gaseous BCl2(NSi2H6), name: dichloro(disilylamino)borane; binary-encounter-Bethe (BEB) theory on Hartree-Fock orbitals with an ωB97M-V threshold (remark: not checked against measurements); total EI cross section (12 eV) 0.187 Å²; total EI cross section (15 eV) 1.71 Å²; total EI cross section (20 eV) 5.77 Å²; total EI cross section (30 eV) 11.6 Å²; total EI cross section (50 eV) 16.2 Å²; total EI cross section (70 eV) 16.9 Å²
gaseous [InH3]2, name: indium trihydride dimer; binary-encounter-Bethe (BEB) theory on Hartree-Fock orbitals with an ωB97M-V threshold (remark: not checked against measurements); total EI cross section (12 eV) 0.295 Å²; total EI cross section (15 eV) 1.84 Å²; total EI cross section (20 eV) 4.23 Å²; total EI cross section (30 eV) 7.14 Å²; total EI cross section (50 eV) 9.62 Å²; total EI cross section (70 eV) 10.1 Å²
gaseous SiF4(py), name: tetrafluoro(pyridine)silicon; binary-encounter-Bethe (BEB) theory on Hartree-Fock orbitals with an ωB97M-V threshold (remark: not checked against measurements); total EI cross section (12 eV) 0.191 Å²; total EI cross section (15 eV) 0.881 Å²; total EI cross section (20 eV) 2.96 Å²; total EI cross section (30 eV) 8.08 Å²; total EI cross section (50 eV) 13.5 Å²; total EI cross section (70 eV) 15.5 Å²
gaseous NO2, name: nitrogen dioxide; binary-encounter-Bethe (BEB) theory on Hartree-Fock orbitals with an ωB97M-V threshold (remark: not checked against measurements); total EI cross section (12 eV) 0.0287 Å²; total EI cross section (15 eV) 0.225 Å²; total EI cross section (20 eV) 0.711 Å²; total EI cross section (30 eV) 1.85 Å²; total EI cross section (50 eV) 3.17 Å²; total EI cross section (70 eV) 3.73 Å²